Calculated properties

Crystal, System, Theory, Remark, out-of-plane IR intensity per cell [km/mol]
α-cristobalite SiO2(101) with 4.9 single silanols per nm², "band of the C-H stretch of CH bonded to two C and Ir (4 modes per cell) at the reacting site after the step O-H* + Ir(MeCp)(chd) → O-Ir(chd)* + MeCpH (chd = 1,3-cyclohexadiene), 1.6 nm² cell", rev-vdW-DF2, not checked against measurements; the product may have lower forms, 6.4
otherwise H-passivated (110) surface of Si, "band of the Si-H stretch of SiH bonded to three Si (mixed with the Ge-H stretch of GeH3 bonded to Si; 3 modes per cell) at the reacting site after the step Ge2H6(g) → GeH3* + GeH3* (at two bonded surface atoms (bare Si and bare Ge)), in-plane cell area of 1.3 nm²", rev-vdW-DF2, not checked against measurements; the product may have lower forms, 12
clean Mo(110) surface, "band of the C-C stretch of CH bonded to two C, Mo and Pt (mixed with the bend of CH bonded to two C and three Mo; the higher in wavenumber of 2 such; one mode per cell) at the reacting site after the step Pt(MeCp)Me3 → Pt(MeCp)Me2* + Me*, in-plane cell area of 1.1 nm²", GGA-PBEsol, "not checked against measurements; other bonds also changed, which the equation doesn't show; the product may have lower forms", 0.2